First-principles data

amorphous Si2N2O, reaction Si-O + H2 → Si-H + H-O of one molecule with one Si-O bond, at one 1.68 Å bond picked for a low product, with the attacked Si bonded to 3 O and 1 N, and the leaving O to 2 Si at an angle of 89° to the bond | r2SCAN+rVV10 (remark: not checked against measurements; a learned potential made the glass) | energy of the molecule beside the bond before it reacts (relative to the free gas and the empty glass) 0.31 eV
interstitial H near the interfaces of the Si(001)/SiO2/Hf0.5Zr0.5O2 stack, 1.6 Å into the amorphous SiO2 from interface 1, the upper (001) face of Si against SiO2, bonded to 1 Si at charge +1, bonded to 1 Si at charge -1 | HSE06 (remark: one site in one model) | net spin moment (charge state 0) 1 μB | intrinsic atomic orbital (IAO) charge of the H atom (charge state 0) 0.01 e | largest Hirshfeld spin of one atom, on H (charge state 0) 0.74 μB
Ge(100)-(2×1), with one H on each dimer atom, BCl3 adsorbed, 1.28 nm² cell | HSE06-D3(BJ)//r2SCAN+rVV10 (remark: not checked against measurements) | molecular adsorption energy (negative if bound) -0.42 eV
Sn-substituted rutile TiO2 (1 Sn_Ti per 8-f.u. cell), (001) film at -2% biaxial strain, space group Immm, the ideal rutile cell's axes a ≤ b | r2SCAN+rVV10 (remark: not checked against measurements; functionals give different space groups) | lattice constant a 4.518 Å | lattice constant b 4.518 Å | lattice constant c 3.024 Å | volume per formula unit 30.86 Å³ | largest deviation of a cell angle from 90° 0.1 degrees
gaseous Zn(OEt)2, name: diethoxozinc | ωB97X-D3(BJ) | zero-point energy 3.823 eV
one Ti atom on free-standing monolayer 1T-PtSe2 with one Se vacancy in the upper face | r2SCAN+rVV10 (remark: this method missed its lab check) | energy relative to the free atom (at the transition state for passing through) -3.20 eV | energy relative to bulk Ti (at the transition state for passing through) 1.67 eV
amorphous multicomponent oxide with In, Ga and Zn cations in a mole ratio of 1:2:1, O atom (bonded to 1 In, 2 Ga and 1 Zn at 1.88 to 2.28 Å), defect-free, quenched sample 3 | r2SCAN with semicore states (remark: such values missed their lab check; a learned potential made the glass) | quadrupole coupling C_Q of ¹⁷O 1.26 MHz
free-standing ZrO2 slab (parent phase: tetragonal P42/nmc, orientation: (110), cation layers: 2), indexed on a 3.6 × 3.6 × 5.2 Å cell, in-plane lattice relaxed, with areas as cut, bare, held to its symmetry | LDA on r2SCAN+rVV10 geometries (remark: not checked against measurements) | energy of the crystal that it was cut from relative to the bulk monoclinic (P21/c) phase 54.7 meV per cation
surface reaction CH3CHCH2_ads → CH3CHCH_ads + H_ads on CoSi(100), Co/Si termination | rev-vdW-DF2 (remark: this method missed its lab check) | activation barrier from the adsorbed reactant 1.00 eV | energy of the transition state relative to the gas-phase reactant -0.32 eV
bare Ru(0001), reaction Ru(chd)(CO)3 → Ru(chd)(CO)2* + CO* (Ru(chd)(CO)3 = tricarbonyl(1,3-cyclohexadiene)ruthenium) at a full inhibitor layer of 3-hexyne (bound by hexyne → C6H9* + ½ H2; 3.2 per nm²), less one molecule per cell,, 1.57 nm² cell, gas at 10 Pa | transition-state theory on rev-vdW-DF2//r2SCAN+rVV10 (remark: not checked against measurements; from a constrained structure, not a true saddle; other bonds change too; the inhibitors move aside, over an unknown barrier; the rate leaves out the wait in a deeper state, so may be far too fast; the top may be a constrained point on the way into the layer; with estimated vibrations) | log10 of the net rate per site in s⁻¹, ignoring competing reactions (150 °C) -6.2 | log10 of the net rate per site in s⁻¹, ignoring competing reactions (250 °C) -5.7 | log10 of the net rate per site in s⁻¹, ignoring competing reactions (350 °C) -5.3
aqueous [Fe(NH3)(H2O)5]³⁺, octahedral, sextet | ωB97M-V/SMD//B3LYP-D4 with no outer waters | Wiberg bond order from Fe to ammonia 0.33 | lowest Wiberg bond order from Fe to water 0.23 | highest Wiberg bond order from Fe to water 0.26
interstitial oxygen in amorphous indium gallium zinc oxide (In:Ga:Zn = 4:1:1), mean over sites, Fermi level at the conduction band minimum, against ½O2 | HISS (remark: a learned potential made the glass; not checked against measurements, and a related check on crystals missed) | formation energy (charge 0) 0.66 eV | formation energy (charge -2) -1.65 eV
alpha-gallium nitride, Hg-for-Ga substitution (Hg_Ga), charge -1, no free-carrier scattering, 1e20 defects/cm³, averaged over directions | PBEsol (partly with r2SCAN force constants) + T-matrix and Boltzmann transport (remark: the same calculation in r2SCAN missed its lab check on dopants that give free carriers; the defect's scattering is probably a little low; from a small supercell, whose images affect the defect strongly) | reduction of the lattice thermal conductivity at 300 K 61 % | added thermal resistivity at 300 K 6.8 m K/kW
pair of neutral As and Nb atoms in vacuum, lowest electronic state found, spin-unrestricted | scalar-relativistic r2SCAN | expectation value of S² (2.2 Å apart) 2.20
single Ir atom on suspended graphene with one C vacancy and N substituted at all 3 rim sites | HSE06+rVV10 on r2SCAN+rVV10 geometries (remark: not checked against measurements; assumes that the spin changes freely; leaving the opening costs more) | barrier to pass through the sheet from where it lands 2.23 eV
RuAl(110)/TiN(111)/RuAl(110) sandwich with CsCl-type RuAl and 7 atomic planes of N-terminated rock-salt TiN, listed from the bottom up, matched at 6:10:6 surface cells, strained by up to 1.6%, each crystal's close-packed rows turned from the last one's by 19° then 19° | r²SCAN (remark: an idealized interface) | net Bader charge per area of the lower RuAl 8.1 e/nm² | net Bader charge per area of the TiN -16.1 e/nm² | net Bader charge per area of the upper RuAl 7.9 e/nm²
gas-phase reaction SiCl3(OtBu) → SiCl2(OtBu) + Cl | PBE0-D3(BJ) | bond dissociation enthalpy at 298 K 455.8 kJ/mol | reaction entropy at 298 K and 1 bar 145 J/(mol K)
(Zn, Zr)-codoped w-AlN with Zn on 8.33% and Zr on 8.33% of cation sites, stress-free, one quasi-random Al40Zn4Zr4N48 cell, single domain | HSE06 (remark: not checked against measurements) | elastic constant C11 359 GPa | elastic constant C12 144 GPa | elastic constant C13 117 GPa | elastic constant C33 318 GPa | elastic constant C44 106 GPa
one Sn atom on free-standing monolayer 1H-MoS2 with one Mo vacancy | rev-vdW-DF2 on r2SCAN+rVV10 geometries (remark: not checked against measurements; a trap on the path costs more to leave; leaving the opening costs more) | barrier to pass through the sheet from where it lands 0.67 eV
ligand-exchange pathway from SiH2I2 + SiH2Cl2 to SiHClI2 + SiH3Cl in the gas phase | ωB97M-V//ωB97X-D3(BJ) (remark: not checked against measurements) | reaction enthalpy at 298 K 5.9 kJ/mol | Gibbs energy of reaction at 100 °C and 1 bar 5.9 kJ/mol | Gibbs energy of reaction at 200 °C and 1 bar 6.0 kJ/mol | Gibbs energy of reaction at 300 °C and 1 bar 6.1 kJ/mol | Gibbs energy of reaction at 400 °C and 1 bar 6.3 kJ/mol
surface reaction CH3CNCH3_ads → CH3CNCH2_ads + H_ads on NiSi(111), Ni/Si termination | RPBE//rev-vdW-DF2 (remark: not checked against measurements) | reaction energy (each species adsorbed separately) 0.37 eV
amorphous HfO2 surface bearing 6.7 OH groups per nm², tetrakis(tert-butoxo)hafnium adsorbed on a full inhibitor layer of bis(dimethylamino)dimethylsilane (bound by SiMe2(NMe2)2 + H* → SiC4H12N* + C2H7N; 1.7 per nm²), 1.19 nm² cell | ωB97M-V//r2SCAN+rVV10 (remark: not checked against measurements; crowded by its periodic images; one patch of a glass that a learned potential made) | molecular adsorption energy (negative if bound) -1.37 eV
stepped 4H-SiC(000-1) surface with bilayer steps, H-terminated except at the reaction site, reaction PH2* → PH* + H* (decomposition of an adsorbed fragment; the group's H moves to a surface Si atom that is two bonds from its site) at two neighbouring atoms of a step's edge (Si-PH2 and bare Si), 2.62 nm² cell | r2SCAN+rVV10 | Bader charge of the reacting Si atom at the transition state 2.42 e | Bader charge of the reacting P atom at the transition state -0.06 e | Bader charge of the reacting H atom at the transition state -0.28 e
dissociation of adsorbed NO into adsorbed N and O on Si-terminated NbSi2(10-12) | r2SCAN+rVV10//rev-vdW-DF2 (remark: not checked against measurements; the surface itself rearranges) | reaction energy (each species adsorbed separately) -3.38 eV